According to HSE06, Te substituting for Cl in a sheet of ScCl3 (1 in 24) (remark: doubtful) has an ionization energy of 7.20 eV.
According to PBE, Sc6FeSb2 (P-62m) has a ΔE$_f$ of -0.58 eV per atom.
At the LAK level, Sn$_3$Ge$_5$Si$_4$C$_4$ (Cm) (remark: doubtful: it includes the strain energy of another functional's geometry) shows an E$_{mix}$ (ref. Ge$_2$SiC and Sn$_2$SiC, both Pmn21) of -25.09 meV atom⁻¹.
According to PBE, the (010) surface of Ni2PI (Cm) (3.7 Å film) has a specific surface energy of 0.27 J m⁻².